## ZnCd₂S₃ (Imm2)
GGA-PBEsol results
elastic Debye temperature: 254.9 K

## RuTi (Pm-3m), lattice fixed to that of ZrRu
GGA-PBE results
elastic Debye temperature: 370.4 K

## SnPbBi₂O₆ (R-3)
GGA-PBE results
elastic Debye temperature: 253.3 K

## ZrSe2 (P21/c)
LDA results
elastic Debye temperature: 260.8 K

## AlGa₃In₂N₆ (Cm)
GFN1-xTB (tight binding) results
elastic Debye temperature: 381.9 K

## wurtzite SiGe (P6₃mc)
LDA results
elastic Debye temperature: 469.1 K

## Al₂SbAs (P-4m2)
RPBE results
elastic Debye temperature: 324.3 K

## ZrHfN₂ (P4/mmm)
LDA results
elastic Debye temperature: 587.5 K

## MoAlN₂ (P-3m1)
revPBE results
elastic Debye temperature: 848.4 K

## BaNCTeCl (P2₁/m)
GGA-PBE results
elastic Debye temperature: 160.3 K

## nantokite (copper(I) chloride)
MACE-MPA-0 (machine-learned potential) results
elastic Debye temperature: 186.9 K
expt.: Debye temperature = 240 K (sphalerite, 300 K)

## HfSiO₄ (hafnium silicate) (P2)
GGA-PBEsol results
elastic Debye temperature: 268.4 K

## Ni₃Nb (Pm-3m)
GGA-PBE results
elastic Debye temperature: 278.9 K

## NbPtSi2 (P4/mmm)
PET-OMat-S (machine-learned potential) results
elastic Debye temperature: 264.0 K

## Cd₂AsI (R-3m)
LDA results
elastic Debye temperature: 188.6 K

## Cu₂SSe (R-3m)
PET-OMat-S (machine-learned potential) results
elastic Debye temperature: 321.2 K